Computed values

V4W5 (I4/mmm), (100) surface, 9.2 Å film; DFT (r2SCAN); calculated E_gap 0.00 eV
Se₃Sr₄Te (#139); PET-OMAD-S (machine-learned potential); bulk modulus K 45 GPa
LaN₂OTa (#11); MACE-MPA-0 (machine-learned potential); atomic volume 17.8 Å³/atom
HfCrAs (P31m), Fe substituting for Cr, 1 in 9; DFT (PBEsol); DOS near EF (about ±0.4 eV) 0.676 states/eV per atom; spin polarization ratio near the Fermi energy 2.06 %; cell spin magnetic moment 0.668 Bohr magnetons; largest on-site spin moment 1.197 Bohr magnetons
Cl₄HNa₅(112̄0) surface (#166), 5.8 Å film; DFT (r2SCAN); ionisation energy 4.88 eV
La₄N₂O₃(0 1 0) surface (#12), 5.5 Å film; DFT (r2SCAN); E_vac − E_CBM 1.72 eV
Y2Sc3AlN6 (Pm); HISS; calculated maximum bandgap in the neighbourhood of the Fermi energy 1.642 eV; calculated energy gap between occupied and unoccupied states 1.642 eV
AlCoCu (#11), neutral V_Co, 24-atom cell; hybrid DFT (HSE06); DOS near EF (about ±0.4 eV) 0.250 states/eV per atom; spin polarization ratio near the Fermi energy -16.86 %; cell spin magnetic moment 12.17 Bohr magnetons; largest on-site spin moment 1.923 Bohr magnetons